Calculated properties

Zr4CoAg (space group P4/mmm) by r²SCAN => enthalpy of formation -0.2 eV per atom
PuAgIn (space group P-6m2) by r²SCAN => calculated VBM–CBM gap 0.0 eV